DFT results

According to SevenNet-0+D3(BJ) (machine-learned potential), ordered AlIn0.5Ga0.5O3 (P-6m2) has a lowest optical phonon at the zone centre (negative if imaginary) of -223.2 cm⁻¹.

At the DFT-PBEsol level, Sn2RuTaO6 (Fm-3m) shows a lattice constant a of 7.931 Å, a density of 8.193 g/cm³ and a mean distance to the nearest neighbour of 2.145 Å.